Computed values

LaAl12(411) (space group I4/mmm) was studied in r²SCAN, where its specific surface energy equals 1.0 J/m2.